Calculations on ordered Hf0.25Zr0.25Ti0.5O2 in P422 with TPSS (remark: doubtful: it includes the strain energy of another functional's geometry) yield an alloy formation enthalpy from the P4/nbm parent compounds HfTiO4 and ZrTiO4 of -0.095 meV atom⁻¹.